r2SCAN meta-GGA predicts that Tb4MgGa6Al6 [Im-3m] has a ρ of 6.27 g/cm³, a formation energy with respect to competing phases of 17 meV atom⁻¹ and an electronic density of states at the Fermi level N(EF) of 0.42 per eV per atom.
r2SCAN meta-GGA predicts that Ca2Pt3O8 [R-3m] has a ρ of 7.67 g/cm³, a formation energy with respect to competing phases of -19 meV atom⁻¹ and a cohesive energy Ec of 4.92 eV per atom.
r2SCAN meta-GGA gives Fe2CoPt [Fm-3m] a ρ of 11.70 g/cm³, a formation energy with respect to competing phases of 110 meV atom⁻¹, a cohesive energy Ec of 5.10 eV per atom and an electronic density of states at the Fermi level N(EF) of 1.02 per eV per atom.
r2SCAN meta-GGA gives ZrRuSi2 [Cmcm] a ρ of 6.76 g/cm³, a formation energy with respect to competing phases of 136 meV atom⁻¹, a cohesive energy Ec of 6.06 eV per atom and an electronic density of states at the Fermi level N(EF) of 0.31 per eV per atom.
r²SCAN+rVV10 gives HgMo2Te4 [P-3m1] a ρ of 8.01 g/cm³, a formation energy with respect to competing phases of 21 meV atom⁻¹ and a cohesive energy Ec of 3.46 eV per atom.
r2SCAN meta-GGA predicts that RaSr2PbTe4 [Pmmm] has a ρ of 5.85 g/cm³, a formation energy with respect to competing phases of 37 meV atom⁻¹ and a cohesive energy Ec of 3.73 eV per atom.
DFT-LDA gives Ba8O7 [Fm-3m] a ρ of 6.26 g/cm³, a formation energy with respect to competing phases of 46 meV atom⁻¹ and an electronic density of states at the Fermi level N(EF) of 0.20 per eV per atom.
r2SCAN meta-GGA predicts that PtCu7 [Fm-3m] has a ρ of 11.04 g/cm³, a formation energy with respect to competing phases of -7 meV atom⁻¹, a cohesive energy Ec of 4.21 eV per atom and an electronic density of states at the Fermi level N(EF) of 0.24 per eV per atom.
r2SCAN meta-GGA gives AgGaTeS [Cc] a ρ of 5.43 g/cm³, a formation energy with respect to competing phases of 29 meV atom⁻¹ and a cohesive energy Ec of 3.19 eV per atom.
r2SCAN meta-GGA gives MoTc2Ge [P42/mmc] a ρ of 10.45 g/cm³, a formation energy with respect to competing phases of 103 meV atom⁻¹, a cohesive energy Ec of 5.51 eV per atom and an electronic density of states at the Fermi level N(EF) of 0.91 per eV per atom.
HSE06 hybrid DFT gives Li2NiSi2 [I41/amd] a ρ of 2.65 g/cm³ and a formation energy with respect to competing phases of 93 meV atom⁻¹.
r2SCAN meta-GGA predicts that Sc12C5S7 [P2/m] has a ρ of 3.64 g/cm³, a formation energy with respect to competing phases of -6 meV atom⁻¹, a cohesive energy Ec of 6.13 eV per atom and an electronic density of states at the Fermi level N(EF) of 0.18 per eV per atom.
r2SCAN meta-GGA gives ZnAlAsSe [R3m] a ρ of 4.49 g/cm³ and a cohesive energy Ec of 3.35 eV per atom.
r²SCAN+rVV10 gives Ge2AsP [P63mc] a ρ of 4.50 g/cm³, a cohesive energy Ec of 3.70 eV per atom and an electronic density of states at the Fermi level N(EF) of 0.024 per eV per atom.
r2SCAN meta-GGA gives Pa2BeB10 [I4/mmm] a ρ of 7.80 g/cm³, a formation energy with respect to competing phases of 32 meV atom⁻¹, a cohesive energy Ec of 6.49 eV per atom and an electronic density of states at the Fermi level N(EF) of 0.42 per eV per atom.
r2SCAN meta-GGA predicts that MgI2 [P42/mnm] has a ρ of 4.35 g/cm³, a formation energy with respect to competing phases of 73 meV atom⁻¹ and a cohesive energy Ec of 2.56 eV per atom. Experiment gives MgI2 (P-3m1) a density of 4.43 g/cm³ (observed density) and a cohesive energy of 2.52 eV per atom (heats of formation).